Calculations on the (101) surface of Zr2Si in I4/mcm (8.2 Å film) with GGA-PBEsol yield a ⟨dNN⟩ of 2.708 Å, a height difference between the highest and lowest nuclei in the film of 6.648 Å and a shortest interatomic distance of 2.607 Å. Calculations on the (11-20) surface plane of rhombohedral HfTiC2 in R-3m (6.3 Å thick film) with DFT-LDA yield a ⟨dNN⟩ of 2.039 Å, a height difference between the highest and lowest nuclei in the film of 4.621 Å and a shortest interatomic distance of 1.999 Å.